{"compound": "KCu₂NbS₄", "space_group": "Ama2, orthorhombic", "method": "r²SCAN", "remark": "signs depend on the cell's orientation", "electronic contribution to the electro-optic coefficient r51 [pm/V]": -1.24, "electronic contribution to the electro-optic coefficient r42 [pm/V]": 1.08, "electronic contribution to the electro-optic coefficient r13 [pm/V]": -1.49, "electronic contribution to the electro-optic coefficient r23 [pm/V]": 1.39, "electronic contribution to the electro-optic coefficient r33 [pm/V]": 0.31}